Simulation summary

near-interface Si dangling bond (back bonds: 2 Si, 1 O) in HfO$_{2}$ on Si(001), 0.4 Å into the Si from interface 1, the upper (001) face of Si against HfO2, total charge 0, reaction: Si• + H2S → Si-SH + H / r2SCAN (remark: one path at one site in one model; the bonds that change differ from those named; the released atom ends up bonded, not free; only H's modes are counted; not checked against measurements) / zero-point correction to the forward barrier (with hydrogen) -0.158 eV / zero-point correction to the forward barrier (with deuterium) -0.111 eV / zero-point correction to the reverse barrier (with hydrogen) -0.034 eV / zero-point correction to the reverse barrier (with deuterium) -0.024 eV / zero-point correction to the reaction energy (with hydrogen) -0.124 eV / zero-point correction to the reaction energy (with deuterium) -0.088 eV
dissociation of Rh(cyclo[C(CHCH$_{3}$)CHCHCHCH])(COD)* into Rh(COD)* and cyclo[C(CHCH$_{3}$)CHCHCHCH]* on the Rh(211) surface, cod: 1,5-cyclooctadiene / rev-vdW-DF2 / Rh-C distance in the transition state (breaking bond) 2.92 Å / magnitude of the transition state's imaginary frequency (rigid slab) 54 cm-1 / net Bader charge on the adsorbate in the transition state -0.25 e / zero-point correction to the forward barrier -0.02 eV
amorphous 1:3:6 indium-gallium-zinc oxide, O atom (bonded to 1 Ga and 3 Zn; 3.33 Å from the defect) at an O vacancy holding one H (charge +1; as H on metal; the missing O was bonded to 2 Ga and 2 Zn; nearest metals Zn at 1.8 Å, Ga at 1.9 Å, Ga at 2.4 Å, Zn at 2.4 Å and Ga at 3.5 Å) / r2SCAN (remark: such values missed their lab check; a learned potential made the glass) / quadrupole coupling C_Q of ¹⁷O -2.54 MHz / field-gradient asymmetry η 0.75
clean (110) surface of GaSb, etch step (*Sb)2(*SbH)GaBr → the surface without it + GaBr(g) (GaBr leaving; once the site has reacted with 1 HBr), 1.58 nm² supercell / rev-vdW-DF2//r2SCAN+rVV10 (remark: not checked against measurements) / reaction energy (to the separated products) 1.57 eV / desorption energy of the gaseous product 0.87 eV
bare Ru(0001), C atom (bonded to 3 H and N; one of 3 alike) of intact adsorbed AlH3(NMe3), coverage 0.99 per nm² / RPBE ΔSCF on r2SCAN+rVV10 geometries (remark: not checked against measurements; the hole is probably overscreened in this small cell; a charge-transfer final state, so the main line may lie higher) / core-level C 1s binding-energy shift (relative to C bonded to 3 H and N in gaseous AlH3(NMe3), after adding the adsorbate-free surface's work function) 0.27 eV
CuAl$_{2}$ (I4/mcm), Y$_\text{Cu}$ / optB86b-vdW on r2SCAN geometries (remark: not checked against measurements) / solution energy (against bulk Y and bulk Cu) 2.01 eV
ZnO (hexagonal, P63mc) with 6.25% Mn occupancy on the Zn site (2.6×10²¹ cm⁻³), periodically doped with neutral impurities, r2SCAN cell parameters from before doping, excluding SOC / r2SCAN (remark: not checked against measurements; the valence band edge is ill-defined) / computed mean energy of the second-lowest majority-spin impurity band in the gap (above the valence band edge) 0.87 eV / computed bottom of the second-lowest majority-spin impurity band in the gap (above the valence band edge) 0.58 eV / computed top of the second-lowest majority-spin impurity band in the gap (above the valence band edge) 1.13 eV / filling of the second-lowest majority-spin impurity band in the gap 100 % / share on Mn of the second-lowest majority-spin impurity band in the gap 68 % / share on Mn's neighbors of the second-lowest majority-spin impurity band in the gap 23 %
m-HfO$_{2}$, (N$_\text{O}$–N$_\text{O}$) defect complex, O sites: CN = 4 to Hf, d$_{avg}$ = 2.20 Å, and CN = 4 to Hf, d$_{avg}$ = 2.20 Å, M = 0 μB (q = 0), 1 μB (q = -1), metastable at q = 0 / HSE06 (remark: one charge is never the lowest (negative U); a lower electronic state was found; such energies were too low in their lab check) / vertical photoionization energy (electron release from charge -1) 5.30 eV